Computed values

DFT-r2SCAN predicts that a Si dopant on a N site (Si(N)) (site 3 of 8) in ordered In0.5Al0.5N (Pm) (1 in 16) has a cell parameter a of 7.932 Å, a unit-cell edge length b of 3.365 Å, a cell parameter along the c axis of 8.076 Å, a ⟨d_NN⟩ (dopant site, 4-fold coordination) of 2.352 Å and a lattice volume change on a per-atom basis of 4.820 %.
DFT-HSE06 gives Lu substituting for Sr in scheelite SrWO4 (I41/a) (25% Lu) (remark: doubtful: differences from other cells or methods may come from unequal k-meshes, smearings or other settings) a largest local spin magnetic moment μ_spin of 0.408 Bohr magnetons.
DFT-r2SCAN predicts that a neutral Co-on-Fe antisite in FeCoSb4 (P2/m) (24-atom cell, from the pure elements) (remark: doubtful: it includes the strain energy of another functional's geometry) has a defect formation energy of -0.62 eV.
HISS predicts that a freestanding sheet of Sb6SSe3Te5 (Cm) (2 layers) (remark: doubtful) has a VBM depth below vacuum of 5.23 eV.
DFT-HSE06 predicts that the (100) surface of CaIrPtSi2 (P4/nmm) (6.1 Å film) has a density of electronic states g(E) within roughly 0.2 eV on either side of the Fermi level of 0.391 states/eV per atom.
DFT-PBEsol gives CoPS (Pca21) (remark: without LO-TO splitting) a highest-frequency Γ mode without LO–TO splitting of 473 cm^-1.
DFT-PBEsol gives La3Zn8GaIn3 (P1) (close pair) a density of electronic states g(E) within roughly 0.4 eV on either side of the Fermi level of 0.430 states/eV per atom.
DFT-r2SCAN gives In4GaP4As (Imm2) a theoretical smallest valence-to-conduction band gap at the same k-point of 0.951 eV.
DFT-r2SCAN predicts that a Co dopant on an In site (Co(In)) in CuAl2-type AgIn2 (1 in 16) has a density of electronic states g(E) within roughly 0.4 eV on either side of the Fermi level of 0.450 states/eV per atom.
DFT-r2SCAN gives a neutral Mg vacancy (V(Mg)) in Mg3Zr4 (P63/m) (28-atom cell, Zr-rich) a defect formation energy of 1.96 eV.
DFT-PBEsol predicts that HfNb6AlC4 (P-6m2) has a density of electronic states g(E) within roughly 0.4 eV on either side of the Fermi level of 0.472 states/eV per atom.
DFT-r2SCAN gives In2Si2O7 (Fd-3m) a m_h* (harmonic average over directions) of 1.632 m₀, a Hill-averaged shear modulus G_H of 109.7 GPa, an aggregate Young's modulus Y (VRH) of 288.9 GPa, a stiffness matrix element C11 of 466.6 GPa, a stiffness matrix element C12 of 160.2 GPa and a stiffness matrix element C44 of 87.56 GPa.
DFT-PBEsol gives a CsCl-type ThSb(110) slab (8.1 Å film) a specific surface energy of 0.91 J/m².
DFT-HSE06 gives Pd2Ag7 (P-31m) (remark: doubtful: it includes the strain energy of another functional's geometry) a formation energy from the elements of -0.07 eV per atom.
DFT-HSE06 gives an YbB6(110) slab (Pm-3m) (11.6 Å film) (remark: 4f levels left out) a theoretical bandgap of 0.00 eV. In the lab, bulk YbB6 (Pm-3m) shows a band gap of 0.3 eV (approximate, B 2p to Yb 5d).
r2SCAN+D3(BJ) gives HfTaSe (P4/nmm) a cell parameter a of 3.479 Å and a cell parameter along the c axis of 9.782 Å.